Simulation summary

When a Pca2_1 Hf0.5Zr0.5O2 (010) slab in vacuum (8 cation layers) (polar axis c, Hf and Zr in alternate planes, with 2 H2O taken up on each face per 27 Å² cell) is calculated with r²SCAN on r²SCAN+rVV10 geometries (remark: not checked against measurements), the energy with respect to the bulk monoclinic (P21/c) phase and isolated H2O at 0 K is 25.9 meV per cation and the bulk energy of the parent phase with respect to monoclinic P21/c bulk is 54.6 meV per cation.
When a free-standing (010) film of 6 cation layers cut from polar orthorhombic (Pca21) ZrO2 (polar axis c, with 2 H2O taken up on each face per 27 Å² cell) is calculated with PBEsol on r²SCAN+rVV10 geometries (remark: not checked against measurements), the energy with respect to the bulk monoclinic (P21/c) phase and isolated H2O at 0 K is 3.7 meV per cation and the bulk energy of the parent phase with respect to monoclinic P21/c bulk is 52.3 meV per cation.
We ran PBEsol on r²SCAN+rVV10 geometries on a Pbcn HfO2 (111) slab in vacuum (5 cation layers) (indexed on a 4.9 × 5.7 × 5.2 Å cell, with 4 H2O taken up on each face per 48 Å² cell) (remark: not checked against measurements) and found that its energy with respect to the bulk monoclinic (P21/c) phase and isolated H2O at 0 K is 7.6 meV per cation and its bulk energy of the parent phase with respect to monoclinic P21/c bulk is 133.1 meV per cation.